* cubic perovskite SrTiO3, Ir_{Ti} defect: DD-RSH-CAM minimum Ir–O interatomic distance in charge state +3 1.89 Å, off-center displacement of Ir (charge state +3) 0.00 Å, minimum Ir–O interatomic distance in charge state +2 1.90 Å, off-center displacement of Ir (charge state +2) 0.00 Å, minimum Ir–O interatomic distance in charge state +1 1.88 Å, off-center displacement of Ir (charge state +1) 0.00 Å
* inverse spinel Zn2SnO4 (space group P4_122), Ir_{Sn} defect: r2SCAN meta-GGA minimum Ir–O interatomic distance in charge state +2 1.92 Å, off-center displacement of Ir (charge state +2) 0.02 Å, minimum Ir–O interatomic distance in charge state +1 1.96 Å, off-center displacement of Ir (charge state +1) 0.04 Å, minimum Ir–O interatomic distance in charge state 0 2.01 Å, off-center displacement of Ir (charge state 0) 0.06 Å
* zircon-type HfSiO4, Ir_{Si} defect: DD-RSH-CAM minimum Ir–O interatomic distance in charge state -5 1.95 Å, off-center displacement of Ir (charge state -5) 0.77 Å
* cubic Sc2O3, Ir_{Sc} defect, substitutional site 8a, coordination number 6 with O ligands, mean bond length at the site 2.12 Å: DD-RSH-CAM minimum Ir–O interatomic distance in charge state -4 2.03 Å, off-center displacement of Ir (charge state -4) 1.27 Å